formula	space group	system	functional	remark	substitution energy [eV]
TiNbCo4Al2	P-4m2, #115	Zr-for-Nb substitution, 1 in every 4 substituted	vdW-DF-cx	doubtful: it includes the strain energy of another functional's geometry	-0.45
Bi2InSb3Te9	P3m1, #156	Cd-for-Bi substitution (site 1 of 2), 1 in every 6 substituted	rVV10	-	0.29
Hf3S5Te	P3m1, #156	I-for-S substitution (site 3 of 5), 1 in every 20 substituted	r2SCAN	doubtful: it includes the strain energy of another functional's geometry	1.21
MgCd2SeTe2	P1, #1	I-for-Se substitution (next to 2 Cd and 2 Mg), 1 in every 6 substituted	SevenNet-0 (machine-learned potential)	-	0.17
HfSnS4	C2/m, #12	Cl-for-S substitution (next to 2 Hf and 1 Sn), 1 in every 24 substituted	LDA	doubtful: it includes the strain energy of another functional's geometry	-1.45
TiNb4C4	I4/m, #87	Si-for-C substitution, 1 in every 16 substituted	r2SCAN	-	3.28
BaCaPtAl	R3m	Sr substituting for Ba, 1 in 7	PBEsol	-	-0.12
SnGe11	R3, #146	Si-for-Sn substitution, 1 in every 4 substituted	r2SCAN	-	-0.14
Mn3Co4Si	I4/mmm, #139	Al-for-Si substitution, 1 in every 4 substituted	r2SCAN	-	0.52
Cs2VF6	Fm-3m, #225	Fe-for-vanadium substitution, 1 in every 4 substituted	BEEF-vdW	doubtful: it includes the strain energy of another functional's geometry	3.55
spinel ZnGa2O4	Fd-3m	Hf substituting for Ga, 1 in 8	PET-OMat-S (machine-learned potential)	-	-2.56
cinnabar-type CdTe	P3121	Mo substituting for Cd, 1 in 12	MS0	doubtful: it includes the strain energy of another functional's geometry	2.66
Ir2NiCu2Al5	Amm2, #38	Cd-for-Al substitution (next to 6 Al, 6 Cu and 2 Ni), 1 in every 20 substituted	TM	doubtful: it includes the strain energy of another functional's geometry	0.70
MoCr7	R-3m, #166	Fe-for-Cr substitution (site 3 of 3), 1 in every 28 substituted	PBEsol	-	0.31
K2Cu2GeS4	P2/c, #13	Ca-for-K substitution (site 2 of 2), 1 in every 8 substituted	PBEsol	-	-0.18
Y2FeZnC	P4/mmm, #123	Co-for-Fe substitution, 1 in every 6 substituted	r2SCAN	-	-0.54
PtNi2Al3	Pmmm, #47	In-for-Al substitution (next to 6 Al, 6 Ni and 2 Pt), 1 in every 12 substituted	PBEsol	-	1.38
Sr3SiCl2	C2/m	S substituting for Cl, 1 in 10	r²SCAN+SOC	-	-0.27
Au6Si	P4/mmm, #123	Pt-for-Au substitution (site 2 of 3), 1 in every 24 substituted	AM05	doubtful: it includes the strain energy of another functional's geometry	0.32
InGa2AlAs4	P-42m, #111	Mg-for-In substitution, 1 in every 4 substituted	SCAN+rVV10	doubtful: it includes the strain energy of another functional's geometry	0.12
Mg2Rh5AlB2	P4/mbm, #127	Ga-for-B substitution, 1 in every 8 substituted	HSE06	doubtful: it includes the strain energy of another functional's geometry	1.48
Cu17In2	R-3m, #166	Pd-for-Cu substitution (14-fold site), 1 in every 34 substituted	HSE06	-	-0.86
Zn4S2SeTe	P3m1, #156	I-for-Te substitution (site 1 of 2), 1 in every 8 substituted	r²SCAN+SOC	-	1.26
Hf2NiP	P-1	As substituting for P, 1 in 8	PET-OMat-S (machine-learned potential)	-	0.83
Cs3RbS2	P-4m2	O substituting for S, 1 in 16	vdW-DF	doubtful: it includes the strain energy of another functional's geometry	0.69
Cs2Na3LiAs2	Pm, #6	Mg-for-Na substitution (next to 3 As, 1 Li and 2 Na), 1 in every 12 substituted	HSE06	-	0.32
Ir4Ni	C2/m, #12	Cu-for-Ir substitution, 1 in every 24 substituted	HSE06	doubtful: it includes the strain energy of another functional's geometry	0.32
M-type GdTaO4	-	Lu-for-Ta substitution, 1 in every 4 substituted	HSE06	-	4.44
Ta	Im-3m	Co substituting for Ta, 1 in 32	HSE06	doubtful	0.58
Bi2Ge3O9	P6_3/m, #176	Sc-for-Bi substitution, 1 in every 4 substituted	PBEsol	-	-4.66
Ca2Cu4PtGe3	C222, #21	Al-for-Ge substitution (4-fold site), 1 in every 9 substituted	r2SCAN	-	-0.55
α′-AlH3	-	Ge-for-Al substitution (site 1 of 2), 1 in every 18 substituted	WC	doubtful: it includes the strain energy of another functional's geometry	2.41